Computed values

## a-SiO2 (4.1 OH/nm²), MoO2Cl2 adsorbed on a full inhibitor layer of 1,2,4-triazole (bound by triazole + OH* → C2H2N3* + H2O; 3.4 per nm²), in-plane cell area 1.45 nm², pressure of the gas 10 Pa
transition-state theory on HSE06-D3(BJ)//r2SCAN+rVV10 results
remark: not checked against measurements; one patch of a glass that a learned potential made; the slab has a lower form; with estimated vibrations
log10 of the equilibrium fractional coverage by the intact molecule, ignoring reactions (400 °C): -5.6